First-principles data

Crystal, Method, Remark, Harmonic free energy of adsorption at 10 Pa (200 °C) [eV], Harmonic free energy of adsorption at 10 Pa (300 °C) [eV], Harmonic free energy of adsorption at 10 Pa (400 °C) [eV]
MoO2 adsorbed on Si-terminated Mo3Si(110), rev-vdW-DF2, this method missed its lab check on binding energies, -4.37, -4.07, -3.78
Al(CH3)Cl2 adsorbed on Cu(111), optB88-vdW//rev-vdW-DF2, the same calculation in rev-vdW-DF2 missed its lab check on binding energies, 0.03, 0.28, 0.53